DFT results

Q: What does rev-vdW-DF2 give for a 2-atom Ta cluster on bare wurtzite ZnO(10-10) (lowest form found, including any reaction with the surface) (remark: the same calculation in r2SCAN+rVV10 missed its lab check; may include a change of the surface itself; it reacts with the surface, and a lower structure may well be missing)?
A: The E<sub>b</sub>/n relative to isolated adatoms (positive = attractive) is -0.11 eV.

Q: What does ωB97M-V//ωB97X-D3(BJ) give for the gas-phase dissociation SeMe(NEt2)⁺ → Se(NEt2)⁺ + CH3 (remark: not checked against measurements; the ion is at best metastable)?
A: The dissociation energy D_0 is 2.57 eV.

Q: What does ωB97M-V/SMD//B3LYP-D4 with 12 explicit outer waters give for the formation of [Bi(SO<sub>4</sub>)(H<sub>2</sub>O)<sub>6</sub>]⁺(aq) from [Bi(HSO<sub>4</sub>)(H<sub>2</sub>O)<sub>7</sub>]²⁺(aq) with release of H⁺ and H<sub>2</sub>O into solution (ligand, in any protonation state: sulfate) (remark: this method missed its lab check; the method's mean absolute error on like measurements is 1.6 log units)?
A: The pK_a at 25 °C is -3.8 and the standard molar Gibbs energy of reaction at 25 °C is -21.6 kJ mol⁻¹.

Q: What does r2SCAN+rVV10 give for ZnEt2 adsorbed on bare amorphous HfO2 (coverage 0.84 per nm², intact) (remark: not checked against measurements; one small patch, and a learned potential made the glass; at best metastable, as a reacted form is lower in r2SCAN+rVV10)?
A: The ΔE<sub>ads</sub> (negative means binding) is -1.80 eV.

Q: What does r2SCAN+rVV10 with HSE06 band edges give for interstitial Ag (Ag<sub>i</sub>) in clausthalite (lead selenide) (remark: a lower state may be missing; this method missed its lab check)?
A: The highest stable charge q is 1 e and the lowest charge state that is stable is 0.00 e.

Task: estimate the TASK result for an As vacancy with added F near the interface of Al2O3 on In-terminated InAs(001) (2.0 Å into the InAs from interface 1, the upper cation-terminated (001) face of InAs against Al2O3) (remark: one site in one model; one charge is only metastable; includes a wider rearrangement of the stack; its depth differs with its charge; the same calculation in HSE06 missed its lab check).
Answer: ε(+2/+1) − E<sub>VBM</sub>, InAs 0.65 eV

Q: What does rev-vdW-DF2 give for an isolated Ag adatom on a 1T-HfSe<sub>2</sub> monolayer (remark: the same calculation in r2SCAN+rVV10 missed its lab check on barriers)?
A: The activation energy for adatom hopping along the easiest direction is 0.213 eV.

Task: estimate the B3LYP-D4/C-PCM result for the second intermediate in the aqueous cleavage of the Ge-O bond of GeF3-OSi(OH)3 (a cluster model of a silicate of Ge) by water (3 further explicit waters, in pure water, associative path; at this point: adduct).
Answer: d(Ge–O) for the bond to the leaving group 1.814 angstrom